First-principles data

Calculations on C1 Ga3 N3 Si1 (Pm) (at T = 300 K) with r2SCAN meta-GGA yield a lattice thermal conductivity along the a axis within a single 100 nm grain of 23 W/(m·K), a lattice thermal conductivity along the b axis within a single 100 nm grain of 42 W/(m·K) and an intragrain lattice thermal conductivity along c for a grain size of 100 nm of 25 W/(m·K). With r2SCAN meta-GGA, we obtain for Na2Al2Si3O10·2H2O (Fdd2) (remark: signs depend on the cell's orientation) a second-order non-linear optical coefficient d31 of -0.17 pm/V, a second-order non-linear optical coefficient d32 of 0.13 pm/V and a second-order non-linear optical coefficient d33 of 0.05 pm/V. With HSE06 + SOC, we obtain for holes in CaZn2Sb2 (P-3m1) a Seebeck coefficient at 600 K and a carrier concentration of 1e+18 cm⁻³ of 26 μV K⁻¹, a Seebeck coefficient at 600 K and a carrier concentration of 1e+19 cm⁻³ of 243 μV K⁻¹ and a Seebeck coefficient at 600 K and a carrier concentration of 1e+20 cm⁻³ of 102 μV K⁻¹. With r2SCAN + SOC, we obtain for electrons in Sr5Se4S (I4/mmm) a peak τ-scaled power factor σS²/τ at room temperature of 10 ×10¹⁰ W/(m K² s), a peak τ-scaled power factor σS²/τ at 600 K of 27 ×10¹⁰ W/(m K² s) and a peak τ-scaled power factor σS²/τ at 900 K of 50 ×10¹⁰ W/(m K² s). With r2SCAN+U, we obtain for B2 Mn1 O4 (C2/c) (at T = 600 K) an ω at 50% κph accumulation of 143 cm⁻¹ and an ω at 90% κph accumulation of 680 cm⁻¹. Calculations on Fe1 O1 (C2/m) with r2SCAN+U yield a Δa/a (%) per 1% ΔV/V of 0.44, a Δb/b (%) per 1% ΔV/V of 0.24 and a percent expansion of the c axis for 1% volume expansion of 0.31. Calculations on Ba3 Hf1 O9 V2 (C2) with r2SCAN+U yield a vib. free energy (50 K) of 57 meV atom⁻¹, a vib. free energy (100 K) of 56 meV atom⁻¹, a vib. free energy (200 K) of 45 meV atom⁻¹, a vib. free energy (298 K) of 26 meV atom⁻¹, a vib. free energy (600 K) of -70 meV atom⁻¹ and a vib. free energy (1000 K) of -253 meV atom⁻¹. With HSE06 hybrid DFT, we obtain for free holes in M-fergusonite SmNbO4 a Seebeck coefficient at 900 K and a carrier concentration of 1e+18 cm⁻³ of 806 μV K⁻¹, a Seebeck coefficient at 900 K and a carrier concentration of 1e+19 cm⁻³ of 608 μV K⁻¹, a Seebeck coefficient at 900 K and a carrier concentration of 1e+20 cm⁻³ of 411 μV K⁻¹ and a Seebeck coefficient at 900 K and a carrier concentration of 1e+21 cm⁻³ of 222 μV K⁻¹.